Computed values

Calculations on SrAl2As2 in P63/mmc with vdW-DF2 yield a computed band gap of 0.42 eV. With HSE12s, we obtain for Rh5AgIn4 (110) in P4/mmm (9.0-Å-thick slab) a computed band gap of 0.00 eV. With DFT-HSE06, we obtain for Cs_i⁰ in Cs2GeP2 in Ibam (supercell of 30 atoms) a computed widest gap near the Fermi level of 1.782 eV and a computed gap between filled and empty levels of 0.000 eV. Calculations on V_Nb⁰ in NbMo5Ir2 in P-4m2 (pure-element reservoirs, 32-atom supercell) with DFT-r2SCAN yield a formation energy of 2.87 eV. Calculations on Al_Ti⁰ in TiRhCuAl in F-43m (pure-element reservoirs, 32-atom supercell) with DFT (LDA) (remark: doubtful: it includes the strain energy of another functional's geometry) yield a formation energy of 0.15 eV. Calculations on Al_Mo in TaWMo2Se8 in Imm2 (on 1 of 4 sublattice sites) with rMS-RPBEl (remark: doubtful: the cells may differ in a second way, such as a distortion that only some of them made, so their differences needn't come from the stated change) yield a density of states within about 0.4 eV of the Fermi level of 0.504 states/eV per atom. Calculations on NbPd7 in Fmmm with DFT-PBEsol yield a volume of 14.8 Å³/atom. Calculations on VPt3SSe7 in Pm with DFT-r2SCAN yield a density of states within about 0.4 eV of the Fermi level of 0.278 states/eV per atom, a spin polarisation near the Fermi level of 39.97 % and a largest spin moment on one atom of 1.640 μB. With DFT-PBEsol, we obtain for orthorhombic DyAlO3 (001) (10.3-Å-thick slab) (remark: doubtful) an electron affinity of 4.69 eV. With DFT-r2SCAN, we obtain for Cs2LiYI6 in Fm-3m a lattice constant a of 12.01 Å. Calculations on a thin film exposing the (001) face of CuBiO3 (≈13-Å-thick layer with the outermost Bi substituted by Sb, indices in the ordered crystal's lattice basis) with DFT-r2SCAN yield an ionization potential of 6.34 eV. With DFT-HSE06, we obtain for MgPb7S8 in C2/m a computed band gap of 1.17 eV. With BEEF-vdW, we obtain for a neutral O interstitial in Ti7Co6 in R-3m (52-atom cell, Co-rich) (remark: doubtful: it includes the strain energy of another functional's geometry) a formation energy of -2.14 eV. Calculations on a neutral Xe interstitial in Ca2Y3S6 in C2/m (33-atom cell, from the pure elements) with DFT-PBEsol yield a formation energy of 3.65 eV. Calculations on Sc4ZrRh5 (110) in P4/mmm (9.1-Å-thick slab) with DFT-r2SCAN yield a mean distance to the nearest neighbour of 2.709 Å, a distance between the film's outermost nuclei of 7.078 Å and a shortest distance between two atoms of 2.619 Å. With HSEsol, we obtain for ZrTiSi4 (010) in P-1 (15.1-Å-thick slab) a work function of 3.84 eV. Calculations on Pt2Cu (001) in Pnma (8.1-Å-thick slab) with DFT-r2SCAN yield a density of states within about 0.2 eV of the Fermi level of 0.953 states/eV per atom. With PET-OMAD-S (machine-learned potential), we obtain for In6N3PAs2 in P31m a volume of 21.0 Å³/atom. With DFT-PBEsol, we obtain for the (110) surface of TiCo2Ge in Fm-3m (8.2 Å film) a surface energy of 1.94 J/m2. With DFT-PBEsol, we obtain for rhombohedral BaCeO3 (11-20) in R-3c (12.5-Å-thick slab) a surface energy of 0.81 J/m2. With r2SCAN+rVV10, we obtain for Ta2Nb2CrN5 (110) in I4mm (6.5-Å-thick slab) (remark: not the ground state) a spin polarisation near the Fermi level of 1.35 % and a largest spin moment on one atom of 3.009 μB. With DFT-HSE06, we obtain for a thin film exposing the (100) face of RhNi3 (~8 Å slab cut parallel to {0001} of the hexagonal parent structure, with Pd occupying the outermost Ni sites) a density of states within about 0.2 eV of the Fermi level of 0.368 states/eV per atom, a spin polarisation near the Fermi level of -12.09 % and a largest spin moment on one atom of 1.183 μB. Calculations on Rh_Co in NbCoB2 in Pnma (on 1 of 8 sublattice sites) with r2SCAN+rVV10 yield a density of states within about 0.4 eV of the Fermi level of 0.496 states/eV per atom. Calculations on SrLaPt2As2 (11-20) in P-3m1 (4.3-Å-thick slab) with DFT-PBEsol yield a work function of 3.57 eV.